Computed values

compound & symmetry & case & method & remark & result \\
\hline
Sr$_{2}$ZnNBi(010) surface & P2$_{1}$/m & 6.3-Å-thick slab & PBEsol & doubtful & EA 3.0 eV \\
MoBaO$_{4}$(001) surface & P2$_{1}$/m & 22.4-Å-thick slab & PET-MAD-S 1.6 (machine-learned potential) & - & surface energy per unit area 0.4 J m⁻² \\